Simulation summary

At the DFT-PBEsol level, a (10-11)-oriented surface of Mo4Ta3 [R-3m] (11.4 Å film) shows a specific surface energy of 3.48 J m⁻².
At the HISS level, the (100) surface of BaMg2O3 [Immm] (3.5 Å film) shows an electron affinity (EA) of 1.42 eV.
According to optB88-vdW, gallium on the silicon site (Ga_Si) (site 2 of 2) in BaSi2 [C2/m] (1 in 16) (remark: doubtful: the average over energy may be far from the value at the Fermi level itself, and can even change the other way) has an electronic DOS in a window of about ±0.4 eV centered on the Fermi energy of 0.378 states/eV per atom.
At the DFT-PBEsol level, a (001)-oriented surface of CuTe8V4 [F-43m] (5.4 Å film) shows a net magnetization of 0.29 μB per atom.